* AlAs: SevenNet-0 (machine-learned potential) formation energy per atom -0.5 eV atom⁻¹; vs measured: formation enthalpy -27.8 kcal/mol, or -0.603 eV/atom (298 K)
* TaSn₃S₆Se₂ (Pm, No. 6), two-dimensional (2D) nanosheet, 1-layer: r2SCAN+D3(BJ) formation energy per atom -0.6 eV atom⁻¹
* Sc₆Ru₃Ir₂ (Immm, No. 71): MACE-MPA-0 (machine-learned potential) formation energy per atom -0.7 eV atom⁻¹
* VSn₃Se₈ (P3̄m1, No. 164): MACE-MPA-0 (machine-learned potential) (remark: doubtful: it includes the strain energy of another functional's geometry) formation energy per atom -0.4 eV atom⁻¹